Compound  Symmetry  Theory  Remark  Formation enthalpy [eV per atom]  measured
thallium indium sulfide TlInS  Cmcm, no. 63  PET-MAD-S 1.6 (machine-learned potential)  -  -0.45  -
Sc2CSe  P63/mmc  r2SCAN  -  -1.43  -
FeCo$_2$In$_4$ intermetallic  I4/mmm, no. 139  PBEsol  doubtful  0.11  -
KCaI$_2$Br  Cmcm, no. 63  PET-OMat-S+D3(BJ) (machine-learned potential)  -  -2.00  -
Al2HfZn3  P4/mmm  PET-MAD-S 1.6 (machine-learned potential)  -  -0.09  -
indium tin phosphide InSnP  F$\bar{4}$3m, no. 216  PBEsol+D3(BJ)  -  0.37  -
Y$_3$Zr$_3$Sb$_2$As$_4$  P$\bar{1}$, no. 2  vdW-DF3-opt1  -  -1.22  -
sodium rhodium selenide NaRhSe$_2$  R3m, no. 160  revTPSS  -  -0.68  -
indium gallium aluminum phosphide InGaAlP$_3$  Cc, no. 9  r2SCAN+D4  doubtful: it includes the strain energy of another functional's geometry  -0.53  -
sodium cadmium gallium selenide NaCd$_2$GaSe$_4$  Pmn2$_1$, no. 31  BLYP  doubtful: it includes the strain energy of another functional's geometry  -0.77  -
gallium vanadium oxide GaVO$_4$  F$\bar{4}$3m, no. 216  r2SCAN+D3(BJ)  -  -2.25  -
rubidium mercury indium selenide RbHg$_2$InSe$_4$  I222, no. 23  vdW-DF3-opt2  -  -0.53  -
Zr$_3$Se$_4$Te$_2$  P$\bar{3}$m1, no. 164  BEEF-vdW  -  -1.18  -
BaRh2GeAs  I4mm  HSE06  -  -0.97  -
Al$_3$GaGeAs$_2$Se  Cm, no. 8  HSE06  -  -0.50  -
PdGeS$_4$  P2/m, no. 10  HSE06  doubtful: it includes the strain energy of another functional's geometry  -0.26  -
Cu$_3$Ag intermetallic  I4/mmm, no. 139  PBEsol  -  0.08  -
LiCuIn$_2$Te$_3$Se  Cm, no. 8  PBEsol  -  -0.44  -
cubic ZnO$_2$  -  WC  doubtful: it includes the strain energy of another functional's geometry  -0.79  formation enthalpy = -300 kJ/mol, or -1.04 eV/atom
Li2InBS4  I-4  rSCAN  doubtful: it includes the strain energy of another functional's geometry  -1.01  -
ScNbAl4  F-43m  LDA  doubtful: it includes the strain energy of another functional's geometry  -0.43  -
VZn$_3$ intermetallic  Fm$\bar{3}$m, no. 225  SevenNet-0 (machine-learned potential)  -  0.08  -
BaHfSbP  Cm  optPBE-vdW  -  -0.96  -
ordered Mg$_{0.5}$Cd$_{1.5}$GeO$_4$  R$\bar{3}$m, no. 166  PBEsol+D3(BJ)  doubtful: it includes the strain energy of another functional's geometry  -1.65  -
ordered In$_{0.8}$Ga$_{0.2}$As  Imm2, no. 44  LDA  -  -0.22  -
titanium zinc antimonide Ti$_2$ZnSb$_3$  P$\bar{4}$m2, no. 115  PBEsol  -  -0.40  -
barium yttrium antimonide BaYSb  P4/nmm, no. 129  SOGGA  -  -0.82  -
FeRu3Al8  Immm  PBEsol  doubtful: it relaxed to a cell whose proportions differ from the given one's by over 8%  -0.58  -
barium silver antimonide Ba$_2$AgSb  Fm$\bar{3}$m, no. 225  PBEsol  -  -0.72  -
Mg$_3$Ti$_2$Ru intermetallic  P4/mmm, no. 123  TM  -  -0.13  -
Nb$_3$TiC$_2$N$_2$  Pmm2, no. 25  mBEEF  doubtful: it includes the strain energy of another functional's geometry  -0.96  -
IrCo2Al3  Cmmm  LDA  doubtful: it includes the strain energy of another functional's geometry  -0.75  -